DFT results

F-43m phase of BP with O-for-P substitution at 3.12% of the P positions (doping level 1.3×10²¹ cm⁻³), neutral dopants in a periodic supercell, lattice constants fixed at the undoped r2SCAN values, 3m site symmetry, without SOC by r2SCAN meta-GGA (remark: not checked against measurements) -> share of the conduction band edge on O 1.7 %, spin splitting of the conduction band edge (minority minus majority) -0.124 eV